Computed values

crystal	space group	case	functional	N(E) within ~0.4 eV of E_F [states/eV per atom]
Y2Pt3CuGe4	P-4m2	neutral Pt vacancy (4-fold site), 30-atom cell	HISS	0.322
ZrCoNiZn	F-43m	-	GGA-PBEsol	0.742